Computed values

Task: estimate the HSE06 result for cadmium germanium nitride (CdGeN2) [No. 33].
Answer: calculated bandgap energy 2.31 eV

Q: What does r2SCAN+U give for La2MnO4 [No. 138]?
A: The calculated bandgap energy is 1.16 eV.